Simulation summary

ZrO2(111) (Fm-3m) with a Mo2C(101) (Pbcn) overlayer was studied in r2SCAN+rVV10 with HSE06 band edges (remark: this method failed a lab check: a barrier's change between two metals on one substrate), where its Schottky barrier Φn equals 1.39 eV and its Schottky barrier Φp equals 3.61 eV. CoAl on InAlP2(001) was studied in r2SCAN with HSE06 band edges (remark: this method failed a lab check: a barrier's change between two contacts on one III–V crystal; this method failed a lab check: a barrier's change between two nitrides or other such compounds on Si or Ge), where its Schottky barrier Φn equals 0.90 eV and its Schottky barrier Φp equals 1.33 eV. the Co(0001)/ZnF2(110) interface was studied in r2SCAN+rVV10 with HSE06 band edges, where its Schottky barrier Φn equals 1.41 eV. NiAl(110) on Ca-ended CaTiO3(010) (orthorhombic perovskite structure) was studied in r2SCAN+rVV10 with HSE06 band edges, where its Schottky barrier Φn equals 0.44 eV. a film of MgN0.26O0.61 on InGaAs2 was studied in r2SCAN with hybrid band edges (remark: a learned potential made the glass; this method failed its lab check), where its conduction band offset Ec(Mg1O0.61N0.26) − Ec(InGaAs2) equals 1.502 eV and its valence band offset Ev(InGaAs2) − Ev(Mg1O0.61N0.26) equals 1.232 eV. a ZrAl3/InGaP2(110) Schottky contact was studied in r2SCAN with HSE06 band edges (remark: this method failed its lab check), where its Schottky barrier Φn equals 0.76 eV and its Schottky barrier Φp equals 0.97 eV. ScCo on AlN(0001) was studied in r2SCAN with HSE06 band edges (remark: this method failed its lab check), where its Schottky barrier Φn equals 2.51 eV and its Schottky barrier Φp equals 3.10 eV. Within r2SCAN with HSE06 band edges, YRh2 on BeTe(001) (remark: this method failed its lab check) is found to have a Schottky barrier Φn of 1.49 eV and a Schottky barrier Φp of 0.92 eV. Pm-3m ScAl3(111) on P-1 CaGe2O5(100) was studied in r2SCAN+rVV10 with HSE06 band edges (remark: this method failed a lab check: a barrier's change between two metals on one substrate), where its Schottky barrier Φn equals 0.32 eV and its Schottky barrier Φp equals 4.35 eV. Within r2SCAN+rVV10 with HSE06 band edges, Sn(100) on LiTaO3(10−10) (lithium niobate structure) is found to have a Schottky barrier Φn of 1.04 eV. Within r2SCAN+rVV10 with HSE06 band edges, Al2TiO5(010) (Cmcm) with a Cu(110) (Fm-3m) overlayer (remark: this method failed a lab check: a barrier's change between two metals on one substrate) is found to have a Schottky barrier Φn of 0.55 eV and a Schottky barrier Φp of 4.17 eV. Within r2SCAN+rVV10 with HSE06 band edges, SrIn2P2(0001) (P63/mmc) with a PrCd(111) (Pm-3m) overlayer (remark: this method failed a lab check: a barrier's change between two metals on one substrate; 4f levels left out) is found to have a Schottky barrier Φn of 0.80 eV and a Schottky barrier Φp of 0.20 eV. Within r2SCAN+rVV10 with HSE06 band edges, I4/mcm Mo5Si3(100) on R-3m KNdTe2(10-14) (remark: this method failed a lab check: a barrier's change between two metals on one substrate; 4f levels left out) is found to have a Schottky barrier Φn of 0.03 eV and a Schottky barrier Φp of 1.56 eV. PtSn2 on GaAs(001) was studied in r2SCAN with HSE06 band edges (remark: this method failed its lab check), where its Schottky barrier Φn equals 0.70 eV and its Schottky barrier Φp equals 0.53 eV. Within r2SCAN with HSE06 band edges, a Nb3Ge/diamond(001) Schottky contact (remark: this method failed its lab check) is found to have a Schottky barrier Φn of 3.62 eV and a Schottky barrier Φp of 1.68 eV. a film of Ho0.9Ge0.1O1.55 on ML WSe2 was studied in r2SCAN with hybrid band edges (remark: a learned potential made the glass; this method failed its lab check; 4f levels left out), where its conduction band offset Ec(Ho0.9Ge0.1O1.55) − Ec(WSe2) equals 2.484 eV and its valence band offset Ev(WSe2) − Ev(Ho0.9Ge0.1O1.55) equals 1.325 eV. a ScNiSi/diamond(111) Schottky contact was studied in r2SCAN with HSE06 band edges (remark: this method failed its lab check), where its Schottky barrier Φn equals 4.02 eV and its Schottky barrier Φp equals 1.27 eV. Within r2SCAN with HSE06 band edges, a NbC/ZnO(10-10) Schottky contact (remark: this method failed its lab check) is found to have a Schottky barrier Φn of 0.33 eV and a Schottky barrier Φp of 2.17 eV. a Ta2Ni/BP(001) Schottky contact was studied in r2SCAN with HSE06 band edges (remark: this method failed its lab check), where its Schottky barrier Φn equals 1.21 eV and its Schottky barrier Φp equals 0.73 eV. Within r2SCAN+rVV10 with HSE06 band edges, AlP(110) (F-43m) with an YRh2(110) (Fd-3m) overlayer (remark: this method failed a lab check: a barrier's change between two metals on one substrate) is found to have a Schottky barrier Φn of 0.73 eV and a Schottky barrier Φp of 1.54 eV. ML phosphorene supported on Ti(10-10) was studied in r2SCAN+rVV10 with HSE06 band edges (remark: the sheet didn't stay whole; this method failed a lab check: a barrier's change between two contacts, against spectra), where its Schottky barrier Φn equals 1.058 eV and its Schottky barrier Φp equals 0.459 eV. a Pt3In/GaN(0001) Schottky contact was studied in r2SCAN with HSE06 band edges (remark: this method failed its lab check), where its Schottky barrier Φn equals 1.42 eV and its Schottky barrier Φp equals 1.73 eV. a MgY/AlGaN2(0001) Schottky contact was studied in r2SCAN with HSE06 band edges (remark: this method failed its lab check), where its Schottky barrier Φn equals 0.97 eV and its Schottky barrier Φp equals 3.21 eV. Within r2SCAN with HSE06 band edges, a WGe2/Ge(111) Schottky contact is found to have a Schottky barrier Φn of 0.64 eV and a Schottky barrier Φp of 0.01 eV.